We ran transition-state theory on rev-vdW-DF2//r²SCAN+rVV10 on the reaction [C6H6N]* + TaCl5 → Cl* + [C6H6N]TaCl4* at a full inhibitor layer of aniline (bound by aniline → C6H6N* + ½ H2; 2.7 per nm²) on bare W(110) (1.48 nm² cell, gas at 10 Pa) (remark: not checked against measurements; an unconfirmed saddle; with estimated vibrations) and found that its Arrhenius activation energy of the reaction from the adsorbed state (400 °C) is 0.25 eV, its log10 of the rate constant of the reaction from the adsorbed state in s⁻¹ (400 °C) is 11.3, its log10 of the reverse rate constant in s⁻¹ (400 °C) is 10.9 and its log10 of the forward rate per site in s⁻¹, ignoring the reverse reaction (400 °C) is 3.9.